Simulation summary

Formula	System	Method	Remark	Result
bare Cu2O(111)	ordered monolayer of the carboxylic acid C12H24O2 (R-COOH → RCOO* + H*, R = undecyl, H* on a surface anion)	r2SCAN+rVV10 on rev-vdW-DF2 geometries	this kind of calculation missed its lab check; a non-stoichiometric surface may be more stable; at one density or more, not every molecule is bonded to the surface; at one density or more, protons moved, so the layer isn't quite the equation's product; at one density or more, includes a rearrangement of the surface	preferred areal density based on per-molecule energy (3.23 versus 4.84) 3.23 molecules/nm²
OH-covered amorphous SiO2 (4.1 nm⁻²)	etch step (*O)2SiF(OH) + HF(g) + H2O(g) → (*O)SiF2(OH) + *OH + H2O(g) (HF breaking the Si-O back bond, with H2O as the proton's relay), bonded neighbors of one Si in the initial state: F (1.59 Å), O (1.59 Å), O (1.61 Å), O (1.63 Å), lateral cell area 1.45 nm²	r2SCAN+rVV10	not checked against measurements; one patch of a glass that a learned potential made; one site of one small amorphous model; the reference surface relaxed to a lower form; the surface is metastable, as it has a lower form	total adsorption energy of both molecules before reaction, negative if bound -1.37 eV; ΔE (separated reactants → separated products) -0.42 eV; E_rxn at the best site found, isolated reactants to isolated products -0.73 eV; reaction energy from the separated reactants to the adsorbed products, before desorption -1.14 eV
second transition state in the aqueous cleavage of the Si-N bond of SiF2-NH in the ring SiF2NH(SiH2NH)2 (a cluster model of silicon nitride) by F⁻	3 further explicit waters, etchant at 1 mol/L, associative path; at this point: 2 H transfers	ωB97M-V/SMD//B3LYP-D4	-	WBI(Si–N_leaving) 0.54; central Si atomic charge (IAO) 1.87 e; IAO charge on the leaving N -1.11 e
Ga-doped 4H-SiC (P6₃mc, 3.0×10²¹ cm⁻³, 6.25% of Si sites substituted)	ordered neutral h-site dopants, 4 C neighbors, undoped-host lattice (r2SCAN), site sym. 3m, w/o SOC	HSE06 on r2SCAN geometries	not checked against measurements; another form is close in energy, and other methods may prefer it; its carriers are neither clearly free nor bound	M_tot per dopant 0.82 Bohr magnetons; magnetic moment of the gallium atom 0.07 Bohr magnetons; mag. moment on the atoms bonded to Ga 0.40 Bohr magnetons